{"compound": "tin telluride SnTe3", "space_group": "P4/nmm, No. 129", "system": "started as P21/m", "method": "vdW-DF-cx", "DOS within ~0.2 eV of E_F [states/eV per atom]": 0.472, "energy difference ΔE with respect to the P4/nmm phase [meV atom⁻¹]": 0.00}
{"compound": "SbBTe", "space_group": "R-3m", "method": "rVV10", "DOS within ~0.2 eV of E_F [states/eV per atom]": 0.489}
{"compound": "Ga2B2As3Sb", "space_group": "P3m1, No. 156", "system": "+1% biaxial strain in the (10-10) plane", "method": "DFT-PBEsol", "DOS within ~0.2 eV of E_F [states/eV per atom]": 0.225, "energy relative to the unstrained structure [meV atom⁻¹]": 1.626, "mean in-plane normal stress in the tension-positive convention [GPa]": 1.464}
{"compound": "FeIrPtGa", "space_group": "F-43m", "system": "on the lattice of FeIrNiGa", "method": "DFT-r2SCAN", "DOS within ~0.2 eV of E_F [states/eV per atom]": 0.681, "average band velocity magnitude at E_F [10⁵ m/s]": 2.949, "spin polarization near the Fermi level [%]": -58.42, "largest atomic spin magnetic moment [Bohr magnetons]": 3.199}
{"compound": "CSi4", "space_group": "I-4m2", "method": "DFT (LDA)", "DOS within ~0.2 eV of E_F [states/eV per atom]": 0.094}
{"compound": "In3AlN2As2", "space_group": "Pm, No. 6", "system": "on the lattice of Ga3AlN2As2", "method": "TASK", "DOS within ~0.2 eV of E_F [states/eV per atom]": 0.102}
{"compound": "Pt-Al compound Pt2Al3", "space_group": "P-3m1, No. 164", "system": "+2.4% uniaxial strain along [0001]", "method": "DFT-r2SCAN", "DOS within ~0.2 eV of E_F [states/eV per atom]": 0.161, "energy relative to the unstrained structure [meV atom⁻¹]": 7.145, "applied uniaxial stress (σ > 0 for tension) [GPa]": 5.870}
{"compound": "Lu4SbSe3", "space_group": "I4/mmm", "method": "DFT-HSE06", "DOS within ~0.2 eV of E_F [states/eV per atom]": 0.363, "polycrystalline shear modulus in the Voigt-Reuss-Hill approximation [GPa]": 41.32, "Young's modulus (Voigt–Reuss–Hill average) [GPa]": 106.2, "elastic constant C11 [GPa]": 199.5, "elastic constant C12 [GPa]": 24.16, "elastic constant C13 [GPa]": 21.58}
{"compound": "TiReFe4", "space_group": "F-43m", "system": "on the lattice of TiMnFe4", "method": "DFT-PBEsol", "DOS within ~0.2 eV of E_F [states/eV per atom]": 1.490, "spin polarization near the Fermi level [%]": 7.56, "largest atomic spin magnetic moment [Bohr magnetons]": 1.202}
{"compound": "V-Co-Ga compound V2CoGa", "space_group": "Immm, No. 71", "method": "LAK", "DOS within ~0.2 eV of E_F [states/eV per atom]": 0.885, "average band velocity magnitude at E_F [10⁵ m/s]": 2.598}
{"compound": "silver strontium oxide Ag2SrO2", "space_group": "P-3m1, No. 164", "method": "WC", "DOS within ~0.2 eV of E_F [states/eV per atom]": 0.491}
{"compound": "molybdenum copper oxide MoCuO4", "space_group": "Cmmm, No. 65", "method": "PBEsol+SOC", "DOS within ~0.2 eV of E_F [states/eV per atom]": 0.334, "largest atomic spin magnetic moment [Bohr magnetons]": 0.198, "maximum on-site orbital magnetic moment (absolute value) [Bohr magnetons]": 0.013}
{"compound": "Ta-Nb-Ir-Al compound Ta2NbIr3Al3", "space_group": "Amm2, No. 38", "method": "DFT-PBEsol", "DOS within ~0.2 eV of E_F [states/eV per atom]": 0.417}
{"compound": "Ti2Nb2MoNi", "space_group": "P4mm", "system": "+3% biaxial strain in the (110) plane, other dimensions held", "method": "EV93", "DOS within ~0.2 eV of E_F [states/eV per atom]": 1.116}
{"compound": "YCr2Si2", "space_group": "I4/mmm", "system": "-2% biaxial strain in the (001) plane", "method": "TM", "DOS within ~0.2 eV of E_F [states/eV per atom]": 0.425, "largest atomic spin magnetic moment [Bohr magnetons]": 2.084, "energy relative to the unstrained structure [meV atom⁻¹]": 9.466, "mean in-plane normal stress in the tension-positive convention [GPa]": -4.952}
{"compound": "Zr2WCo3AlGe2", "space_group": "Pm, No. 6", "method": "DFT-r2SCAN", "DOS within ~0.2 eV of E_F [states/eV per atom]": 0.510, "spin polarization near the Fermi level [%]": 5.55, "largest atomic spin magnetic moment [Bohr magnetons]": 1.677}